Calculated properties

Crystal	Space group	Functional	Modulus of rigidity [GPa]	Young's modulus [GPa]
cubic Ni$_{6}$PbY$_{12}$	#204	r²SCAN+rVV10	30	77
tetragonal GeS$_{3}$Sc$_{4}$	#139	DFT (r2SCAN)	66	163
monoclinic Bi$_{4}$Rb$_{2}$Se$_{7}$	#11	DFT (r2SCAN)	16	41
trigonal Co$_{2}$GaGe$_{2}$	#164	DFT-PBEsol	65	172